DFT results

## HfPtO4 (No. 65), P2/m before relaxation
RPA@r²SCAN results
structural energy difference relative to the I41md form: -18.08 meV/atom

## ZrTe (No. 216)
vdW-DF3-opt2 results
remark: doubtful: it includes the strain energy of another functional's geometry
structural energy difference relative to the I41md form: 877.5 meV/atom

## TaP (No. 225)
TPSS results
remark: doubtful: it includes the strain energy of another functional's geometry
structural energy difference relative to the I41md form: 540.9 meV/atom